With binary-encounter-Bethe (BEB) theory on G0W0 levels//ωB97X-D3(BJ), we obtain for gaseous Ga(CH2Ph)Cl2 (name: (benzyl)dichlorogallium) (remark: this method missed its lab check) a maximum total electron-impact ionization cross section of 25.9 Å².